Computed values

| Crystal | Space group | Theory | Result |
|---|---|---|---|
| Rb4Si5O12 | P-4, No. 81 | HSE06 | calculated minimum direct band gap 6.04 eV |
| Cs2MnSe2 | Pccm, No. 49 | HSE06 | calculated minimum direct band gap 2.47 eV |
| Ca2TiO4 | Pbam, No. 55 | HSE06 | calculated minimum direct band gap 4.41 eV; mass density 3.77 g cm⁻³; energy relative to the most stable decomposition products 73 meV per atom |
| Li3GeBO5 | Pna21, No. 33 | HSE06 | calculated minimum direct band gap 6.72 eV; calculated Eg^SOC 6.70 eV |